Simulation summary

gas-phase ligand exchange between Nb(CH3)3Cl2 and SiH2Cl2 to form Nb(CH3)2Cl3 and SiH2ClCH3 was studied in ωB97X-D3(BJ), where its Nb-Cl distance (new bond in the first product) equals 2.27 Å, its Nb-Cl Mayer bond order (new bond in the first product) equals 1.08, its Hirshfeld charge on the Nb in the first product equals 0.77 e, its Si-C distance (new bond in the second product) equals 1.86 Å, its Si-C Mayer bond order (new bond in the second product) equals 1.13 and its Hirshfeld charge on the Si in the second product equals 0.35 e.
the transition state of the gas-phase ligand exchange NbCl5 + SiH3N(CH3)2 → Nb(N(CH3)2)Cl4 + SiH3Cl (on the singlet surface) was studied in ωB97X-D3(BJ), where its Nb-Cl distance (breaking bond) equals 2.59 Å, its Nb-Cl Mayer bond order (breaking bond) equals 0.55, its Si-N distance (breaking bond) equals 2.17 Å, its Si-N Mayer bond order (breaking bond) equals 0.43, its Nb-N distance (forming bond) equals 2.13 Å and its Nb-N Mayer bond order (forming bond) equals 0.67.
Within ωB97X-D3(BJ), the gas-phase protolysis NbCl5 + CH3CH(CH3)OH → Nb(CH3CH(CH3)O)Cl4 + HCl is found to have a Nb-Cl distance (reacting bond in the first reactant) of 2.30 Å, a Nb-Cl Mayer bond order (reacting bond in the first reactant) of 1.13, a Hirshfeld charge on the Nb in the first reactant of 0.74 e, a H-O distance (reacting bond in the second reactant) of 0.96 Å and a H-O Mayer bond order (reacting bond in the second reactant) of 0.98.
Within ωB97X-D3(BJ), the activated complex in the gas-phase protolytic reaction NbCl5 + (CH3)3CNH2 → Nb((CH3)3CNH)Cl4 + HCl (on the singlet surface) is found to have a Nb-Cl distance (breaking bond) of 2.85 Å, a Nb-Cl Mayer bond order (breaking bond) of 0.46, a H-N distance (breaking bond) of 1.59 Å, a H-N Mayer bond order (breaking bond) of 0.14, a Nb-N distance (forming bond) of 2.04 Å and a Nb-N Mayer bond order (forming bond) of 0.88.
the product adduct in the gas-phase ligand-exchange reaction of NbCl5 with Al(CH3)3 to give Nb(CH3)Cl4 and Al(CH3)2Cl (total electron spin 0) was studied in ωB97X-D3(BJ), where its Nb-Cl distance (bond that the reaction breaks) equals 2.60 Å, its Nb-Cl Mayer bond order (bond that the reaction breaks) equals 0.59, its Al-C distance (bond that the reaction breaks) equals 3.66 Å, its Al-C Mayer bond order (bond that the reaction breaks) equals 0.00, its Nb-C distance (bond that the reaction forms) equals 2.15 Å and its Nb-C Mayer bond order (bond that the reaction forms) equals 1.13.
Within ωB97X-D3(BJ), the protonolysis channel of the gas-phase NbCl5 + (CH3)2NNH2 reaction leading to Nb(CH3N(CH3)NH)Cl4 + HCl is found to have a Nb-Cl distance (reacting bond in the first reactant) of 2.30 Å, a Nb-Cl Mayer bond order (reacting bond in the first reactant) of 1.13, a Hirshfeld charge on the Nb in the first reactant of 0.74 e, a H-N distance (reacting bond in the second reactant) of 1.01 Å and a H-N Mayer bond order (reacting bond in the second reactant) of 0.99.
Within ωB97X-D3(BJ), the gas-phase ligand exchange NbBr5 + Al(CH3)2Cl → NbBr4Cl + Al(CH3)2Br is found to have a Nb-Cl distance (new bond in the first product) of 2.30 Å, a Nb-Cl Mayer bond order (new bond in the first product) of 1.14, a Hirshfeld charge on the Nb in the first product of 0.63 e, a Al-Br distance (new bond in the second product) of 2.27 Å, a Al-Br Mayer bond order (new bond in the second product) of 1.12 and a Hirshfeld charge on the Al in the second product of 0.55 e.
Within ωB97X-D3(BJ), a ligand-transfer intermediate in the gas-phase reaction Nb(CH3)3Cl2 + AlH3 → NbH(CH3)3Cl + AlH2Cl (singlet, with both the reactant and the product bonds) is found to have a Nb-Cl distance (bond that the reaction breaks) of 2.61 Å, a Nb-Cl Mayer bond order (bond that the reaction breaks) of 0.55, a Al-H distance (bond that the reaction breaks) of 1.66 Å, a Al-H Mayer bond order (bond that the reaction breaks) of 0.44, a Nb-H distance (bond that the reaction forms) of 1.87 Å and a Nb-H Mayer bond order (bond that the reaction forms) of 0.49.